First-principles data

RPBE//r²SCAN+rVV10 gives the reaction 1/2 O2(g) → O(surface) on O/NiAl(110) with 8.7 O atoms nm⁻² adsorbed on the originally clean surface (0.92 nm² surface cell) (remark: r2SCAN+rVV10 missed its lab check; a rebuilt layer, which a real surface needn't reach; r2SCAN+rVV10's magnetism here may be an artefact) a mean reaction energy (from zero up to this coverage) of -3.19 eV and a mean reaction energy (from 4.3 per nm² up to this coverage) of -3.41 eV.
r2SCAN predicts that a Zn atom (bonded to 4 O; 2.59 Å from the defect) at interstitial H (charge -1; as a hydroxyl; nearest metals Zn at 2.1 Å, In at 2.4 Å, Zn at 2.5 Å, Zn at 2.6 Å and Zn at 2.9 Å) in a-InGaZnO (In:Ga:Zn = 5:1:6) (remark: not checked against measurements; a learned potential made the glass; the structure isn't a minimum in HSE06; it may ionize in a larger cell; metals trap two of the electrons, and in HSE06 such forms are almost never as stable as charge +1; includes a lasting rearrangement of the glass; without the cell's charged background, about 0.2 eV higher per unit of positive charge; with the core hole its sign may differ) has an initial-state Zn 1s binding-energy shift (relative to its element's mean in the defect-free film) of 0.13 eV and an initial-state Zn 1s binding-energy shift (relative to the same atom without the defect) of 0.25 eV.